Task: estimate the LAK on r2SCAN geometries result for an O atom (bonded to 1 In and 3 Zn; 2.77 Å from the defect) at interstitial H (charge -1; as a hydroxyl; nearest metals Zn at 2.5 Å, Zn at 2.6 Å, In at 2.7 Å, In at 2.8 Å and Zn at 2.9 Å) in amorphous In-Ga-Zn-O (In:Ga:Zn = 1:1:4) (remark: such values missed their lab check; a learned potential made the glass; it may ionize in a larger cell; metals trap two of the electrons, and in HSE06 such forms are almost never as stable as charge +1).
Answer: quadrupole coupling C_Q of ¹⁷O 3.11 MHz

Task: estimate the HSE06 at r2SCAN's lattice result for the B-Cl pair (B_{C}–Cl_{C}) in 4H-SiC (P63mc) (4H polytype, charge +2, Cs symmetry, local vibrational mode: the only one, mainly a stretch of Si-B) (remark: may lie within the host's longitudinal optical band).
Answer: harmonic wavenumber 994 cm-1

Q: What does rev-vdW-DF2//r2SCAN+rVV10 give for the etch step (*Si)2(*SiH)Si(NH2) + HF(g) → (*Si)2SiF(NH2) + *SiH2 (HF breaking the Si-Si dimer bond) on Si(100)-2×1 with each dimer capped by one NH2 and one H and all NH2 aligned along one side of the row (1.18 nm² cell) (remark: not checked against measurements)?
A: The adsorption energy before reaction (negative if bound) is -0.78 eV and the reaction energy (from the separated reactants to the product) is -1.40 eV.

Task: estimate the CCSD(T)//PBE0-D3(BJ) result for the gas-phase reaction La(NMe2)3 → LaH(NMe2)2 + MeN=CH2 (remark: not checked against measurements).
Answer: reaction enthalpy at 298 K 188.3 kJ/mol